DFT results

In2 Se4 Zn1 (P-42m, No. 111), biaxial ε_∥ = +2%, (001) plane by PBEsol => energy difference ΔE with respect to the unstrained lattice 3.089 meV/atom, average in-plane stress (tensile positive) 0.907 GPa
Al1 K1 S2 (Ama2, No. 40) by DD-PBE0 => calculated band gap 5.57 eV
Cd1 Na1 O4 P1 (I-4, No. 82) by DD-RSH-CAM => calculated band gap 7.87 eV
Au6 Bi3 Se1 Te2 (Cm, No. 8) by PBEsol (remark: without LO-TO splitting) => highest Γ-point phonon frequency 145 cm⁻¹
Al1 B2 Ga1 P4 (Amm2, No. 38) by PET-MAD-S 1.6 (machine-learned potential) (remark: without LO-TO splitting) => highest Γ-point phonon frequency 687 cm⁻¹
Ca1 Cs1 Cu1 Se2 (Cmme, No. 67) by HSE06 => average volume per atom 34.6 A^3/atom
Ca1 Cd1 Ni2 (R-3m, No. 166) by MACE-MPA-0 (machine-learned potential) => lowest ω_opt(Γ) (< 0 if imaginary) 64.21 cm⁻¹
ordered Mo0.75W0.25N (P-6m2, No. 187) by HSE06 => calculated band gap 0.00 eV